DFT results

r2SCAN predicts that L12 UIn3 has a states at the Fermi level per eV per atom of its element (U 6d) of 0.50, a states at the Fermi level per eV per atom of its element (U 5f) of 0.61, a states at the Fermi level per eV per atom of its element (In 5s) of 0.043 and a states at the Fermi level per eV per atom of its element (In 5p) of 0.19. r2SCAN gives BaLaMg2In2 in P-3m1 a states at the Fermi level per eV per atom of its element (Ba 5d) of 0.55, a states at the Fermi level per eV per atom of its element (La 5d) of 0.51, a states at the Fermi level per eV per atom of its element (La 4f) of 0.081, a states at the Fermi level per eV per atom of its element (In 5s) of 0.015 and a states at the Fermi level per eV per atom of its element (In 5p) of 0.51. r2SCAN gives Ti2GaAl5 in Pbam a states at the Fermi level per eV per atom of its element (Ti 3d) of 1.29, a states at the Fermi level per eV per atom of its element (Ga 4s) of 0.064, a states at the Fermi level per eV per atom of its element (Ga 4p) of 0.19 and a states at the Fermi level per eV per atom of its element (Al 3p) of 0.17. r2SCAN predicts that ZrCuSiAs in P4/nmm, tetragonal has a states at the Fermi level per eV per atom of its element (Zr 4d) of 0.27, a states at the Fermi level per eV per atom of its element (Cu 3d) of 0.039, a states at the Fermi level per eV per atom of its element (Si 3p) of 0.13, a states at the Fermi level per eV per atom of its element (As 4s) of 0.003 and a states at the Fermi level per eV per atom of its element (As 4p) of 0.098.